First-principles data

HSE06 gives Ga4Si2SeS in I-4 a bulk modulus of 67 GPa. vdW-DF3-opt2 gives a substitutional cadmium impurity at the aluminum site (Cd$_{\mathrm{Al}}$) (site 3 of 3) in Al$_{4}$AgAu$_{3}$Sr$_{2}$ in C222, orthorhombic (on 1 of 12 sublattice sites) a density of states within about 0.4 eV of the Fermi level of 0.479 states/eV per atom. HSE06+D3(BJ) predicts that a 2D sheet of ScSiSe$_{3}$ in R$\bar{3}$, rhombohedral (N = 2 layers) has an electron affinity of 4.62 eV. vdW-DF2 gives a neutral platinum-site vacancy (V$_{\mathrm{Pt}}$) in Zn$_{3}$Pt in Pm$\bar{3}$m, cubic (zinc-rich, 32 atoms/cell) a defect formation energy of -0.14 eV. PET-MAD-S 1.6 (machine-learned potential) predicts that a (11$\bar{2}$0)-oriented surface of IrF$_{3}$ (iridium(III) fluoride) in R$\bar{3}$c, rhombohedral (thickness t = 12.4 Å) has a surface energy of 1.50 J/m². PBEsol predicts that PdCs$_{2}$Te$_{2}$ in Pbam, orthorhombic has a mean electronic relative permittivity of 7.760 and a long-wavelength refractive index (mean over directions) of 2.786. vdW-DF-cx gives W substituting for Ta (14-fold site) in Ta2Se in P4/nmm (1 in 16) a density of states within about 0.4 eV of the Fermi level of 0.590 states/eV per atom. GAM predicts that ZnLiRbO$_{2}$ in C2/m, monoclinic has a mean electron mass of 0.35 electron masses.